According to HSEsol, a (11$\bar{2}$0) slab of trigonal InCdTiCl$_{6}$ (space group P312) (9.9 Å thick) has an ionization potential (IP) of 6.54 eV.

According to rev-vdW-DF2, a (100) slab of tetragonal Pd$_{7}$InGe$_{2}$ (space group I4/mmm) (6.0 Å thick) (remark: doubtful: it includes the strain energy of another functional's geometry) has a surface energy γ of 1.41 J/m².

According to r2SCAN, a strontium substitutional on lanthanum (Sr$_\text{La}$) (7-fold site) in monoclinic La$_{2}$SiO$_{5}$ (sublattice concentration 1/8) has a substitutional energy of 4.03 eV.

At the PET-OMat-S (machine-learned potential) level, rhombohedral BaAuGa$_{2}$ (space group R$\bar{3}$m) shows a G$_{Hill}$ of 16.64 GPa, a VRH-averaged elastic modulus E of 44.79 GPa, an elastic stiffness coefficient c$_{11}$ of 88.98 GPa, an elastic stiffness coefficient c$_{12}$ of 48.07 GPa, an elastic stiffness coefficient c$_{13}$ of 29.02 GPa and an elastic stiffness coefficient c$_{33}$ of 61.50 GPa.

According to LDA, Ga substituting for Si in GeSiN2O (space group Cc) (25% Ga) has a total spin magnetic moment of the cell of 1 Bohr magnetons and a max. atomic spin moment m$_{s}$ of 0.199 Bohr magnetons.

At the HSE06 level, a (100) slab of orthorhombic Ca$_{2}$ZnO$_{3}$ (space group Cmc2$_{1}$) (11.2 Å thick) shows a surface energy γ of 0.83 J/m².

According to PBEsol, a (010) slab of orthorhombic TlCdBr$_{3}$ (space group Pnma) (8.2 Å thick) (remark: doubtful: a label or description may not fit the structure that was computed) has a computed direct gap E$_{g}$,dir of 3.519 eV.

At the r²SCAN+SOC level, a (100) slab of monoclinic Cd$_{2}$Zn$_{3}$S$_{5}$ (space group C2) (17.6 Å thick) shows a computed bandgap of 1.48 eV.